DFT results

crystal, system, theory, remark, mean bond length of Ca [Å], shortest bond of Ca [Å], effective coordination number of Ca, largest displacement of Ca from its ideal site [Å], mean bond length of Ba [Å], shortest bond of Ba [Å]
"perovskite BaTiO3:Ca,Hf (2 Ca_Ba + 2 Hf_Ti per 8 f.u.)", "stress-free monoclinic Cm structure, one SQS configuration", r2SCAN+rVV10, not checked against measurements, 2.578, 2.411, 7.5, 0.51, 2.855, 2.780